BBB adsorbed on the Al/Ir termination of IrAl(110) was studied in rev-vdW-DF2, where its minimum adsorbate–surface B–Ir distance equals 1.96 angstrom, its minimum adsorbate–surface B–Al distance equals 2.28 angstrom and its d_max(B-B) within the adsorbate equals 1.62 angstrom.